Calculated properties

crystal & system & method & remark & result \\
\hline
gaseous Ru(CO)(NH3) & name: ammine(carbonyl)ruthenium & PBE0-D3(BJ)//ωB97X-D3(BJ) & not checked against measurements & vertical ionization energy 6.72 eV; vertical electron affinity 0.64 eV; adiabatic electron affinity 0.73 eV; anion vertical detachment energy 0.74 eV \\
gaseous ReO(NMe2) & name: (dimethylamido)oxorhenium & CCSD(T)//ωB97X-D3(BJ) & not checked against measurements & vertical ionization energy 7.35 eV; adiabatic ionization energy 7.33 eV; vertical electron affinity 1.04 eV; adiabatic electron affinity 1.33 eV; anion vertical detachment energy 1.51 eV \\